First-principles data

Ti5CrN6 [C2/m]
functional: GGA-PBEsol
remark: not the ground state
cell parameter a: 5.127 Å
lattice parameter b: 8.879 Å
cell parameter along the c axis: 5.118 Å
mass density: 5.682 g/cm^3
avg. NN distance rNN: 2.074 Å
lattice parameter β (conventional cell): 109.6 °